First-principles data

* Rb2Rh3Se4 in Fmmm, #69: r2SCAN+rVV10 net magnetization 0.00 Bohr magnetons per atom
* BaSb2Xe5F22 in Fmmm: DFT-r2SCAN n(Xe 5p) per atom summed over filled states 4.6, xenon 5p band centre (filled states only, valence band top at zero) -2.27 eV, n(F 2p) per atom summed over filled states 5.6, fluorine 2p band centre (filled states only, valence band top at zero) -2.64 eV
* BaPd4Ag2 in I4/mmm, #139: DFT-r2SCAN D(E_F) 0.35 per eV per atom
* CsCaVO4 in P21/m, #11: DFT-r2SCAN Ca quadrupolar coupling constant C_Q (absolute value) 1.50 MHz, highest ν_NQR(Ca) 0.308 MHz, vanadium electric field gradient (V_zz) -3.65 ×10²¹ V/m², quadrupole asymmetry parameter for vanadium 0.19, V quadrupolar coupling constant C_Q (absolute value) 4.59 MHz, highest ν_NQR(V) 0.981 MHz
* C9H9Br2CuN2 in C2/m, #12: r2SCAN+rVV10 elastic stiffness constant C46 -0.2 GPa
* Y3Au4Ge2Si2 in Immm, #71: DFT-r2SCAN average atomic basin volume of yttrium from Bader analysis 15.5 Å3, average atomic basin volume of gold from Bader analysis 22.3 Å3, average atomic basin volume of germanium from Bader analysis 23.3 Å3, average atomic basin volume of silicon from Bader analysis 15.7 Å3
* MnCr2Se4 in C2/m, #12: r2SCAN shifted to the HSE06 gap static index of refraction (electronic only) 3.26, high-frequency dielectric constant 10.6, n(589 nm) 4.21, long-wavelength Δn 0.174, birefringence value (Δn) at λ = 589 nm 0.660, direct-transition absorption onset at α = 1 × 10⁴ cm⁻¹ 1.71 eV
* C6H3O3NI2 in P-1, #2: r2SCAN+rVV10 elastic stiffness constant C45 -5.1 GPa, elastic stiffness constant C46 -1.4 GPa, elastic stiffness constant C56 0.9 GPa
* TlMnInI4 in P21/m, #11: r2SCAN+U+rVV10 Mn-site μ_spin magnitude (incl. SOC) 4.49 μB
* MnV5Cl12 in C2/m, #12: r2SCAN+U+rVV10 conduction-band effective mass 5.30 m₀
* LiAg5Cl8 in I-4, #82: DFT-r2SCAN ε′(633 nm) 1.6, Im(ε) at 633 nm 1.1
* Hf6CrAl2 in P-62m, #189: DFT-r2SCAN plasma frequency 1.96 eV, RMS Fermi velocity 2.00 ×10⁵ m/s, ρλ 28.0 ×10⁻¹⁶ Ω m², lowest plasma frequency ω_p 1.40 eV, ω_p,max 2.76 eV, resistivity scaling figure of merit ρλ for the best axis 15.0 ×10⁻¹⁶ Ω m²
* C8H8Cl2Pt in P21/c, #14: r2SCAN+rVV10 chlorine 3p band centre (filled states only, valence band top at zero) -1.82 eV
* La4MnOS6 in P63mc: DFT-r2SCAN O quadrupolar coupling constant C_Q (absolute value) 0.542 MHz, highest ν_NQR(O) 0.163 MHz
* Ag8AuZn2 in C2/m, #12: DFT-r2SCAN (remark: metallic, and in good metals electrons carry most of the heat) Pugh's ratio B/G 4.17, longitudinal wave velocity 3.65 km s⁻¹, transverse sound velocity 1.56 km s⁻¹, average acoustic velocity 1.76 km s⁻¹, Debye temp. 205 K, κ_ph,min 0.58 W/(m·K)
* V3SBr7 in Cm: r2SCAN+U+rVV10 shifted to the HSE06 gap theoretical optical absorption onset relative to E_g 0.08 eV, direct-transition absorption onset at α = 10 × 10⁴ cm⁻¹ 2.63 eV, direct-transition absorption coefficient α(589 nm) 0.00 per μm, limiting efficiency of a 0.5-micrometre-thick solar cell based on the direct absorption spectrum 18.5 %